DFT results

At the HSE06 hybrid DFT level, interstitial C next to interstitial H in 4H-SiC (P63mc) (4H polytype, charge 0, spin 1/2, about Cs symmetry, nucleus: Si with 4 C at 1.81 to 1.89 Å, 2.59 Å from the atom with the most spin, mean of 2 alike) (remark: the isotropic part lacks core polarization) shows an isotropic ²⁹Si hyperfine coupling a of -86.4 MHz and an axial ²⁹Si hyperfine coupling b (A∥ = a + 2b) of -7.14 MHz.
According to r2SCAN on HSE06 geometries, a B–P defect pair (B_{Si}–P_{Si}) in β-silicon nitride (P63/m, No. 176) (charge +1, spin 1/2, about C1 symmetry, nucleus: Si with 4 N at 1.72 to 1.82 Å, 1.82 Å from the atom with the most spin) (remark: the isotropic part lacks core polarization) has an isotropic ²⁹Si hyperfine coupling a of 25.3 MHz and an axial ²⁹Si hyperfine coupling b (A∥ = a + 2b) of 0.33 MHz.
According to r2SCAN on HSE06 geometries, a S–C defect pair (S_{Si}–C_{i}) in c-silicon (charge +1, spin 1/2, about Cs symmetry, nucleus: Si with 1 C at 1.89 Å and 3 Si at 2.35 to 2.43 Å, 1.89 Å from the atom with the most spin) (remark: the isotropic part lacks core polarization) has an isotropic ²⁹Si hyperfine coupling a of 22.9 MHz and an axial ²⁹Si hyperfine coupling b (A∥ = a + 2b) of 1.03 MHz.
According to HSE06 hybrid DFT, an As–As defect pair (As_{Si}–As_{Si}) in α-quartz silica (P3221, No. 154) (charge +1, spin 1/2, about C1 symmetry, nucleus: Si with 4 O at 1.61 to 1.64 Å, 3.19 Å from the atom with the most spin) (remark: this charge is never the stable one; the isotropic part lacks core polarization) has an isotropic ²⁹Si hyperfine coupling a of -29.6 MHz and an axial ²⁹Si hyperfine coupling b (A∥ = a + 2b) of -2.17 MHz.
At the DD-PBE0 on HSE06 geometries level, an O–vacancy defect pair (O_{N}–V_{N}) in disilicon dinitride oxide (Si2N2O) (Cmc21, No. 36) (charge -1, spin 1/2, about C1 symmetry, nucleus: Si with 1 O at 1.63 Å and 3 N at 1.71 to 1.73 Å, 5.26 Å from the atom with the most spin) (remark: the isotropic part lacks core polarization) shows an isotropic ²⁹Si hyperfine coupling a of -28.6 MHz and an axial ²⁹Si hyperfine coupling b (A∥ = a + 2b) of -2.04 MHz.
At the r2SCAN on HSE06 geometries level, Fe at an interstitial site (Fe_{i}) in zinc-blende Si0.5Ge0.5 (an ordered alloy, charge 0, spin 1, about Td symmetry, nucleus: Si with 4 Ge at 2.39 to 2.40 Å, 4.61 Å from the atom with the most spin, mean of 12 alike) (remark: the isotropic part lacks core polarization) shows an isotropic ²⁹Si hyperfine coupling a of -3.83 MHz and an axial ²⁹Si hyperfine coupling b (A∥ = a + 2b) of -0.49 MHz.